Relaxed structures from a DFT study of interstitial Cu at the Sb core of the 90° Shockley partial in GaSb (F-43m)

They can include metastable forms and reference structures, such as a clean host or a free molecule. Learned potentials proposed many of the starting structures, and made any amorphous part.

The defect in the dipole's cell (CuGa288Sb288, charge -3), relaxed in r2SCAN:
577
Lattice="21.2393 -21.3152 0.0118 23.7565 21.3152 -0.032 0 0 17.3492" pbc="T T T"
Sb 22.115 -18.215 0.017
Ga 24.587 -17.309 0.014
Sb 24.484 -14.651 0.008
Ga 19.451 -13.781 0.01
Ga 26.95 -13.71 0
Sb 11.873 -11.134 0.011
Sb 19.431 -11.115 0.007
Ga 21.942 -10.221 0.004
Sb 21.982 -7.561 0.007
Ga 16.98 -6.665 -0.001
Ga 24.491 -6.659 0.002
Ga 31.938 -6.683 -0.007
Ga 9.308 -6.629 0.013
Sb 9.221 -3.962 0.018
Sb 17.105 -4.001 -0.004
Sb 24.612 -4.003 0.007
Ga 4.165 -3.104 0.017
Ga 19.658 -3.124 0.005
Ga 27.123 -3.095 -0.001
Sb 20.006 -0.476 0.008
Sb 27.375 -0.44 0.005
Ga 1.277 0.447 0.048
Ga 22.526 0.439 0.007
Sb 22.84 3.089 0.002
Sb 30.364 3.103 -0.004
Sb 15.507 3.231 -0.002
Ga 17.987 4.046 -0.001
Ga 25.365 3.996 0.007
Ga 40.786 3.96 -0.024
Sb 33.043 6.642 -0.016
Sb 18.062 6.677 -0.007
Sb 25.493 6.656 -0.003
Ga 28.014 7.545 0.002
Ga 35.602 7.472 -0.016
Ga 20.548 7.552 -0.01
Sb 20.58 10.196 -0.013
Sb 28.058 10.21 -0.007
Ga 15.62 11.03 -0.012
Ga 23.065 11.099 -0.014
Ga 30.576 11.098 -0.003
Sb 15.606 13.654 -0.008
Sb 23.036 13.752 -0.017
Sb 30.557 13.767 -0.013
Ga 18.082 14.532 -0.023
Ga 25.525 14.651 -0.016
Sb 25.431 17.307 -0.019
Ga 20.443 18.161 -0.026
Sb 3.811 -0.447 0.107
Ga 8.608 0.431 0.077
Ga 14.936 0.673 0.346
Ga 12.652 0.666 1.345
Sb 13.23 -3.873 2.001
Ga 33.433 0.47 2.034
Sb 11.865 3.157 2.023
Sb 30.635 -11.071 2.137
Ga 33.134 -10.237 2.149
Ga 13.174 -6.565 2.091
Ga 15.857 -3.059 2.143
Sb 34.217 3.036 2.134
Ga 36.907 3.77 2.142
Ga 7.027 4.066 2.122
Ga 14.276 4.15 2.129
Sb 36.869 6.506 2.147
Ga 9.416 7.616 2.091
Ga 24.146 18.188 2.148
Sb 18.361 -18.222 2.174
Ga 20.85 -17.312 2.181
Sb 20.738 -14.656 2.175
Sb 28.19 -14.609 2.151
Ga 15.634 -13.836 2.177
Ga 23.231 -13.762 2.172
Sb 15.642 -11.139 2.167
Sb 23.199 -11.105 2.169
Ga 10.62 -10.184 2.183
Ga 18.165 -10.23 2.179
Ga 25.69 -10.196 2.169
Sb 18.21 -7.554 2.186
Sb 33.135 -7.609 2.157
Sb 10.637 -7.482 2.174
Sb 25.726 -7.546 2.167
Ga 35.621 -6.757 2.164
Ga 20.74 -6.671 2.179
Ga 28.223 -6.653 2.155
Sb 35.637 -4.135 2.164
Sb 5.469 -3.967 2.195
Sb 20.868 -4.008 2.19
Sb 28.33 -4.001 2.16
Ga 38.12 -3.279 2.177
Ga 23.399 -3.104 2.182
Ga 30.845 -3.147 2.163
Ga 7.975 -3.022 2.231
Sb 38.005 -0.66 2.193
Sb 23.689 -0.451 2.206
Sb 30.997 -0.481 2.162
Sb 16.401 -0.441 2.242
Cu 35.577 -0.431 2.222
Ga 18.892 0.43 2.204
Ga 42.562 0.447 2.152
Ga 26.229 0.457 2.209
Sb 4.594 3.104 2.173
Sb 19.137 3.086 2.168
Sb 26.6 3.104 2.18
Ga 21.634 3.986 2.173
Ga 29.166 3.979 2.2
Sb 21.758 6.642 2.161
Sb 29.271 6.651 2.175
Sb 14.345 6.76 2.159
Ga 31.817 7.513 2.188
Ga 16.844 7.555 2.161
Ga 24.257 7.552 2.165
Sb 16.859 10.183 2.161
Sb 24.306 10.211 2.158
Sb 31.857 10.205 2.166
Ga 19.341 11.063 2.161
Ga 26.809 11.115 2.16
Sb 19.315 13.7 2.162
Sb 26.794 13.777 2.157
Ga 21.78 14.627 2.153
Ga 29.301 14.683 2.16
Sb 21.684 17.277 2.151
Sb 23.825 20.848 2.161
Ga 5.108 0.463 2.26
Sb 7.695 -0.355 2.419
Sb 12.662 -0.385 3.871
Ga 12.083 -2.983 4.224
Ga 10.663 4.12 4.221
Sb 10.652 6.75 4.244
Sb 16.968 -14.67 4.342
Sb 24.478 -14.653 4.343
Ga 19.473 -13.772 4.345
Ga 26.956 -13.752 4.334
Sb 11.878 -11.135 4.343
Sb 19.447 -11.11 4.341
Sb 26.916 -11.104 4.333
Ga 14.388 -10.184 4.325
Ga 21.955 -10.219 4.339
Ga 29.398 -10.215 4.313
Sb 21.999 -7.56 4.34
Sb 29.406 -7.581 4.326
Sb 14.41 -7.486 4.3
Ga 24.504 -6.652 4.337
Ga 31.897 -6.745 4.321
Sb 31.932 -4.125 4.346
Sb 24.636 -3.999 4.338
Ga 34.397 -3.253 4.323
Ga 27.147 -3.091 4.342
Ga 38.983 0.428 4.343
Ga 1.267 0.456 4.348
Sb 38.328 3.035 4.319
Sb 15.422 3.096 4.274
Sb 22.846 3.091 4.342
Sb 8.199 3.234 4.326
Ga 17.912 3.968 4.328
Ga 25.371 4.003 4.345
Ga 40.825 3.983 4.311
Sb 18.032 6.62 4.324
Sb 25.502 6.668 4.332
Ga 20.522 7.515 4.329
Ga 35.619 7.472 4.319
Ga 13.126 7.616 4.325
Ga 28.024 7.569 4.333
Sb 13.122 10.239 4.323
Sb 20.567 10.164 4.325
Sb 28.083 10.241 4.326
Ga 15.623 11.06 4.324
Ga 23.05 11.084 4.326
Ga 30.607 11.15 4.324
Sb 15.61 13.686 4.322
Sb 23.025 13.739 4.323
Sb 30.623 13.837 4.321
Ga 18.086 14.565 4.343
Ga 25.511 14.642 4.323
Sb 25.407 17.297 4.323
Ga 20.46 18.182 4.332
Sb 22.115 -18.208 4.355
Ga 24.591 -17.304 4.353
Ga 16.955 -6.625 4.353
Ga 9.394 -6.509 4.353
Sb 39.278 -4.119 4.373
Sb 17.043 -3.951 4.365
Sb 9.421 -3.796 4.359
Ga 4.13 -3.112 4.351
Ga 19.617 -3.103 4.354
Sb 34.207 -0.634 4.404
Sb 3.779 -0.452 4.358
Sb 19.951 -0.454 4.437
Sb 41.477 -0.466 4.366
Sb 27.469 -0.448 4.36
Ga 15.145 0.422 4.392
Ga 22.488 0.442 4.391
Sb 30.423 3.044 4.362
Ga 33.04 3.852 4.383
Sb 33.081 6.565 4.358
Ga 30.034 0.381 4.487
Ga 8.798 0.669 4.694
Ga 11.077 0.658 5.696
Sb 11.812 3.151 6.369
Ga 9.424 7.593 6.435
Sb 18.359 -18.217 6.532
Ga 20.849 -17.313 6.529
Sb 20.739 -14.655 6.521
Sb 28.184 -14.603 6.519
Ga 15.686 -13.775 6.508
Ga 23.233 -13.764 6.516
Sb 15.668 -11.098 6.492
Sb 23.197 -11.106 6.512
Sb 30.635 -11.085 6.478
Ga 10.622 -10.189 6.511
Ga 18.188 -10.215 6.508
Ga 25.687 -10.199 6.5
Ga 33.122 -10.219 6.501
Sb 18.23 -7.55 6.503
Sb 33.119 -7.594 6.502
Sb 10.637 -7.488 6.516
Sb 25.723 -7.548 6.507
Ga 35.613 -6.768 6.499
Ga 20.756 -6.669 6.507
Ga 28.219 -6.653 6.498
Ga 13.17 -6.57 6.49
Sb 35.585 -4.144 6.499
Sb 5.441 -3.997 6.509
Sb 20.884 -4.013 6.504
Sb 28.328 -4.01 6.509
Sb 13.218 -3.876 6.48
Ga 37.999 -3.165 6.485
Ga 7.935 -3.05 6.507
Ga 23.415 -3.109 6.507
Ga 30.802 -3.062 6.494
Sb 23.739 -0.461 6.52
Sb 31.446 -0.515 6.53
Sb 37.793 -0.501 6.459
Ga 26.253 0.455 6.513
Ga 42.624 0.459 6.542
Sb 34.49 2.995 6.528
Sb 4.585 3.117 6.516
Sb 19.107 3.074 6.504
Sb 26.61 3.106 6.504
Ga 37.013 3.931 6.503
Ga 14.296 4.013 6.459
Ga 21.617 3.972 6.502
Ga 29.171 3.992 6.504
Ga 7.031 4.076 6.522
Sb 21.75 6.632 6.498
Sb 36.936 6.613 6.49
Sb 14.322 6.663 6.476
Sb 29.27 6.661 6.496
Ga 16.814 7.521 6.485
Ga 24.25 7.542 6.496
Ga 31.813 7.53 6.495
Sb 16.847 10.159 6.485
Sb 24.301 10.201 6.493
Sb 31.855 10.216 6.49
Ga 19.335 11.041 6.495
Ga 26.803 11.102 6.491
Sb 19.323 13.68 6.498
Sb 26.782 13.762 6.489
Ga 21.783 14.628 6.495
Ga 29.285 14.661 6.482
Sb 21.699 17.282 6.501
Ga 24.162 18.199 6.504
Sb 23.901 20.866 6.531
Ga 15.809 -3.018 6.558
Sb 7.347 -0.433 6.614
Ga 18.65 0.435 6.595
Ga 35.268 0.397 6.585
Ga 4.867 0.455 6.569
Sb 16.05 -0.357 6.744
Sb 11.078 -0.414 8.2
Ga 11.718 -3.01 8.55
Ga 29.411 -10.192 8.647
Sb 14.444 -7.536 8.638
Sb 39.233 -4.103 8.636
Ga 30.002 0.383 8.555
Sb 30.419 3.047 8.647
Ga 33.034 3.867 8.649
Ga 10.678 4.099 8.558
Sb 33.076 6.575 8.641
Sb 10.642 6.727 8.603
Ga 13.125 7.578 8.64
Sb 13.12 10.207 8.646
Ga 18.067 14.574 8.643
Sb 22.113 -18.212 8.707
Ga 24.585 -17.308 8.697
Sb 16.958 -14.665 8.688
Sb 24.483 -14.651 8.687
Ga 19.466 -13.768 8.691
Ga 26.948 -13.711 8.677
Sb 11.876 -11.126 8.685
Sb 19.439 -11.104 8.685
Sb 26.92 -11.071 8.672
Ga 14.398 -10.218 8.665
Ga 21.948 -10.215 8.681
Sb 21.987 -7.556 8.684
Sb 29.435 -7.552 8.663
Ga 16.982 -6.662 8.675
Ga 24.495 -6.657 8.678
Ga 31.928 -6.686 8.676
Ga 9.311 -6.629 8.686
Sb 31.964 -4.05 8.662
Sb 9.223 -3.962 8.692
Sb 17.106 -3.999 8.671
Sb 24.618 -4.002 8.684
Ga 34.471 -3.28 8.723
Ga 4.169 -3.101 8.7
Ga 19.659 -3.123 8.679
Ga 27.128 -3.092 8.67
Sb 20.002 -0.475 8.678
Sb 41.4 -0.479 8.684
Sb 27.442 -0.449 8.676
Ga 22.52 0.438 8.671
Ga 38.889 0.387 8.663
Sb 38.323 3.025 8.679
Sb 8.263 3.113 8.659
Sb 22.839 3.088 8.67
Sb 15.504 3.23 8.67
Ga 17.983 4.046 8.668
Ga 25.364 3.996 8.664
Ga 40.816 3.984 8.677
Sb 18.06 6.676 8.659
Sb 25.491 6.656 8.664
Ga 20.547 7.547 8.666
Ga 28.012 7.549 8.661
Ga 35.612 7.484 8.654
Sb 20.582 10.189 8.665
Sb 28.059 10.213 8.66
Ga 15.619 11.036 8.65
Ga 23.065 11.099 8.662
Ga 30.576 11.104 8.656
Sb 15.602 13.662 8.65
Sb 23.04 13.752 8.663
Sb 30.559 13.772 8.655
Ga 25.528 14.653 8.663
Sb 25.437 17.308 8.668
Ga 20.427 18.174 8.657
Sb 3.82 -0.444 8.804
Ga 8.61 0.433 8.753
Ga 1.29 0.453 8.768
Sb 34.91 -0.682 9.007
Ga 14.934 0.672 9.019
Ga 12.65 0.664 10.019
Sb 13.23 -3.873 10.676
Sb 37.514 -0.667 10.662
Sb 11.865 3.156 10.697
Sb 28.187 -14.613 10.828
Sb 15.641 -11.135 10.845
Sb 23.199 -11.105 10.847
Sb 30.625 -11.081 10.814
Ga 33.12 -10.254 10.831
Ga 25.69 -10.195 10.846
Sb 33.112 -7.63 10.838
Sb 10.638 -7.481 10.849
Sb 25.728 -7.545 10.845
Ga 13.175 -6.564 10.767
Ga 28.225 -6.647 10.833
Sb 28.333 -3.996 10.836
Ga 38.004 -3.265 10.806
Ga 15.857 -3.059 10.818
Ga 30.836 -3.111 10.845
Sb 31.078 -0.459 10.822
Ga 26.222 0.458 10.836
Sb 19.135 3.088 10.839
Sb 26.6 3.105 10.83
Ga 36.879 3.799 10.831
Ga 21.633 3.984 10.842
Ga 29.166 3.98 10.809
Ga 7.028 4.063 10.799
Ga 14.276 4.148 10.803
Sb 36.864 6.524 10.823
Sb 21.759 6.639 10.834
Sb 29.271 6.653 10.822
Sb 14.345 6.758 10.831
Ga 16.846 7.548 10.828
Ga 31.815 7.522 10.809
Ga 9.412 7.607 10.769
Ga 24.257 7.55 10.832
Sb 16.86 10.174 10.82
Sb 24.308 10.209 10.831
Sb 31.856 10.211 10.817
Ga 19.337 11.071 10.827
Ga 26.811 11.112 10.83
Sb 19.305 13.713 10.82
Sb 26.799 13.774 10.832
Ga 21.774 14.628 10.827
Ga 29.304 14.682 10.832
Sb 21.674 17.278 10.825
Ga 24.138 18.189 10.828
Sb 18.356 -18.226 10.876
Ga 20.845 -17.312 10.873
Sb 20.734 -14.657 10.859
Ga 15.63 -13.83 10.855
Ga 23.229 -13.762 10.852
Ga 10.621 -10.183 10.856
Ga 18.164 -10.229 10.856
Sb 18.21 -7.553 10.863
Ga 35.613 -6.856 10.853
Ga 20.739 -6.671 10.855
Sb 35.592 -4.254 10.884
Sb 5.476 -3.969 10.871
Sb 20.867 -4.009 10.865
Ga 23.397 -3.105 10.853
Ga 7.981 -3.023 10.907
Sb 23.684 -0.452 10.866
Sb 16.4 -0.441 10.915
Ga 18.89 0.432 10.874
Ga 42.507 0.435 10.88
Ga 5.124 0.462 10.944
Sb 34.226 2.992 10.864
Sb 4.597 3.102 10.852
Sb 23.789 20.846 10.861
Ga 33.586 0.376 11.01
Sb 7.707 -0.356 11.098
Sb 12.665 -0.385 12.547
Ga 12.085 -2.982 12.9
Sb 15.425 3.096 12.948
Ga 10.665 4.115 12.897
Sb 10.651 6.742 12.919
Sb 22.125 -18.211 13.032
Ga 24.598 -17.301 13.03
Sb 16.93 -14.709 13.021
Sb 24.482 -14.649 13.019
Ga 19.443 -13.796 13.024
Ga 26.959 -13.745 13.011
Sb 11.874 -11.135 13.021
Sb 19.432 -11.129 13.018
Sb 26.924 -11.094 13.009
Ga 14.382 -10.187 13.003
Ga 21.943 -10.23 13.016
Ga 29.407 -10.197 12.99
Sb 21.992 -7.569 13.015
Sb 29.427 -7.556 13.002
Sb 14.408 -7.488 12.977
Ga 24.498 -6.656 13.012
Ga 31.921 -6.702 13.005
Ga 16.952 -6.627 13.029
Ga 9.395 -6.511 13.027
Sb 31.981 -4.064 13.01
Sb 39.24 -4.096 12.993
Sb 17.041 -3.953 13.04
Sb 24.628 -4.001 13.013
Sb 9.424 -3.799 13.034
Ga 34.451 -3.189 13.022
Ga 4.132 -3.118 13.024
Ga 19.614 -3.103 13.027
Ga 27.14 -3.092 13.007
Sb 34.903 -0.598 13.044
Sb 3.78 -0.458 13.031
Sb 41.237 -0.489 13.005
Sb 27.416 -0.439 13.01
Ga 38.583 0.302 12.989
Ga 1.27 0.451 13.019
Ga 29.937 0.462 13.004
Sb 38.238 2.978 13
Sb 22.846 3.091 13.01
Sb 30.377 3.102 13.005
Sb 8.201 3.229 13.002
Ga 40.762 3.933 13
Ga 17.915 3.97 13.003
Ga 25.371 4.004 12.999
Ga 32.968 3.961 13.009
Sb 18.033 6.622 12.998
Sb 33.047 6.635 13
Sb 25.503 6.668 12.999
Ga 20.523 7.516 13
Ga 35.605 7.472 12.995
Ga 13.125 7.606 13
Ga 28.026 7.566 12.991
Sb 13.121 10.225 12.998
Sb 20.565 10.167 12.992
Sb 28.084 10.237 12.994
Ga 15.633 11.011 12.997
Ga 23.05 11.08 12.998
Ga 30.607 11.148 12.985
Sb 15.622 13.624 12.998
Sb 23.024 13.735 12.994
Sb 30.625 13.834 12.991
Ga 18.067 14.582 12.99
Ga 25.511 14.635 12.995
Sb 25.409 17.29 12.993
Ga 20.431 18.189 12.99
Sb 19.947 -0.453 13.108
Ga 15.149 0.422 13.067
Ga 22.483 0.443 13.053
Ga 8.808 0.667 13.371
Ga 11.084 0.657 14.375
Sb 11.815 3.149 15.045
Sb 35.612 -4.253 15.142
Ga 33.618 0.365 15.109
Ga 42.543 0.426 15.131
Ga 14.3 4.011 15.135
Ga 9.421 7.585 15.108
Sb 19.313 13.687 15.15
Sb 18.346 -18.238 15.191
Ga 20.838 -17.323 15.195
Sb 20.73 -14.664 15.193
Sb 28.183 -14.608 15.193
Ga 15.622 -13.839 15.182
Ga 23.227 -13.767 15.189
Sb 15.638 -11.143 15.166
Sb 23.195 -11.108 15.186
Sb 30.629 -11.095 15.151
Ga 10.62 -10.189 15.189
Ga 18.162 -10.243 15.182
Ga 25.688 -10.197 15.175
Ga 33.114 -10.239 15.173
Sb 18.217 -7.571 15.177
Sb 33.113 -7.618 15.174
Sb 10.636 -7.488 15.194
Sb 25.725 -7.544 15.181
Ga 35.617 -6.852 15.167
Ga 20.743 -6.682 15.18
Ga 13.17 -6.57 15.166
Ga 28.223 -6.646 15.172
Sb 5.443 -4.005 15.182
Sb 20.874 -4.021 15.178
Sb 28.329 -3.994 15.182
Sb 13.219 -3.876 15.156
Ga 38.028 -3.269 15.184
Ga 7.936 -3.054 15.181
Ga 23.404 -3.114 15.18
Ga 30.833 -3.116 15.176
Ga 15.809 -3.017 15.233
Sb 23.718 -0.463 15.191
Sb 31.094 -0.465 15.186
Ga 4.875 0.452 15.235
Ga 26.222 0.469 15.173
Sb 34.203 3 15.172
Sb 4.591 3.113 15.188
Sb 19.111 3.078 15.18
Sb 26.585 3.115 15.177
Ga 36.862 3.784 15.174
Ga 21.623 3.973 15.176
Ga 29.133 4.009 15.171
Ga 7.034 4.072 15.196
Sb 36.858 6.513 15.166
Sb 21.752 6.634 15.172
Sb 14.325 6.659 15.151
Sb 29.258 6.675 15.17
Ga 16.819 7.513 15.167
Ga 24.255 7.538 15.17
Ga 31.793 7.561 15.164
Sb 16.851 10.148 15.171
Sb 24.302 10.198 15.167
Sb 31.846 10.236 15.164
Ga 19.333 11.046 15.159
Ga 26.806 11.094 15.165
Sb 26.783 13.754 15.162
Ga 21.777 14.625 15.161
Ga 29.287 14.651 15.157
Sb 21.687 17.278 15.152
Ga 24.151 18.195 15.161
Sb 23.85 20.859 15.164
Sb 37.541 -0.679 15.274
Sb 7.352 -0.436 15.285
Ga 18.655 0.438 15.271
Sb 16.054 -0.355 15.42
Sb 11.078 -0.415 16.877
Sb 34.993 -0.631 17.127
Ga 11.717 -3.011 17.225
Ga 10.679 4.097 17.233
Sb 26.923 -11.068 17.346
Ga 14.393 -10.225 17.338
Ga 29.414 -10.187 17.32
Sb 14.443 -7.541 17.311
Sb 29.441 -7.545 17.335
Sb 39.269 -4.159 17.33
Sb 32.016 -4.042 17.337
Ga 34.516 -3.229 17.295
Sb 41.419 -0.495 17.318
Ga 38.901 0.34 17.291
Ga 29.884 0.469 17.327
Sb 38.292 2.968 17.322
Sb 8.263 3.111 17.333
Ga 32.953 3.969 17.321
Sb 10.642 6.725 17.277
Ga 13.126 7.575 17.315
Sb 13.121 10.202 17.318
Sb 16.94 -14.687 17.353
